{"compound": "InGaZnO4 (amorphous)", "system": "O atom (of those within 4 Å) whose 1s level changes most at an O vacancy (charge +2)", "method": "LAK with a full core hole on r²SCAN geometries", "remark": "such values missed their lab check; a learned potential made the glass; some sites include a lasting rearrangement of the glass", "⟨ΔE_centroid⟩ (O K-edge XAS, same atom with defect minus without, mean over 71 sites) [eV]": -0.11, "shift of the intensity-weighted mean energy of the oxygen K-edge absorption from the same atom's defect-free value, minimum over 71 sites [eV]": -0.77, "change in centroid energy of an atom's O K-edge absorption on introducing the defect, highest of 71 sites [eV]": 0.62, "spread (1 s.d.) of the shift in the centre of gravity of the O K-edge absorption among 71 sites [eV]": 0.28, "⟨ΔE_centroid⟩ (O K-edge XAS, same atom with defect minus without, mean over the 5 sites bonded to 2 In and 1 Ga) [eV]": -0.21}